Computed values

Calculations on an isolated Co adatom on 2 ML of pseudomorphic Pt on Ru(0001) with r²SCAN+rVV10 (remark: the added element's arrangement is assumed) yield a shortest distance to an Pt atom at the transition state of the lowest-barrier hop of 2.38 angstrom, a h$_{TS}$ of the easiest hop (zero at the clean surface's outermost atom) of 1.89 angstrom, a Bader partial charge at the lowest-barrier hop's transition state of 0.68 e and an adatom spin moment magnitude (Hirshfeld) at the lowest-barrier hopping saddle point of 2.47 μB. With r²SCAN+rVV10, we obtain for Mn/Pt(111) (single adatom, 1.5% biaxial compression) a shortest adatom–Pt bond length at the global-minimum site of 2.51 angstrom, a vertical adatom height in the most favourable adsorption site, referenced to the clean surface's outermost atom of 1.97 angstrom, a Bader charge at the most stable site of 0.94 e, a size of the adatom's Hirshfeld spin moment at its lowest-energy binding site of 4.61 μB and an E(hcp) − E(fcc) of -0.012 eV.